First-principles data

HSE06, as a correction to r2SCAN+rVV10 run on (0001) hexagonal CrSi₂ surface finished: IP_HSE06 = 4.15 eV, EA (HSE06) = 2.77 eV
r2SCAN run on Ba₈Ta₇O₂₄ (#156) finished: V/N = 14.4 Å^3/atom
r2SCAN+rVV10 run on Sr₂Cu₂HfSe₅ (#12) finished: elastic shear modulus = 29 GPa, elastic modulus = 74 GPa
r2SCAN run on SrAlTaO5 (C2/c) finished: B0 = 129 GPa
r2SCAN+rVV10 run on Ba₃Pt₂Bi₃ (#63) finished: elastic shear modulus = 22 GPa, elastic modulus = 58 GPa
HSE06 run on GaAlTe₂Se (#9) finished: V/N = 30.4 Å^3/atom
r2SCAN run on Cs₂GeTe₃O₁₂ (#166) finished: B0 = 137 GPa
HSE06 run on (NH₄)₂TiCl₆ (#225) finished: theoretical energy band gap = 3.37 eV
r2SCAN run on (1 0 1) CuAgAu₂ surface (#123) finished: E_vac − EF = 4.70 eV
r2SCAN run on SrNiAl4 (Cmcm), (150) surface, no spin finished: surface formation energy = 1.09 J/m^2
r2SCAN run on CaTa₂N₄ (#63) finished: V/N = 11.9 Å^3/atom
r2SCAN run on Pd₃Cu₃Ga₂ (#47) finished: B0 = 166 GPa
r2SCAN run on Nb2InC MAX phase (P63/mmc) finished: D_calc = 8.21 g/cm3, energy above the lowest-energy combination of other phases = -48 meV per atom, cohesive energy Ec = 6.24 eV atom⁻¹, DOS(EF) = 0.42 per eV per atom; vs measured: density = 8.3 g/cm³
r2SCAN run on Ca3Zr2O7 (Cmcm) finished: V/N = 13.7 Å^3/atom
PBEsol run on Gd₃Pd₅ (#63) finished: D_calc = 10.74 g/cm3, energy above the lowest-energy combination of other phases = -10 meV per atom, DOS(EF) = 0.40 per eV per atom
r2SCAN run on ZrCoSn (#189), neutral missing Zr atom (V_{Zr}), Zr-rich finished: E_form = 3.26 eV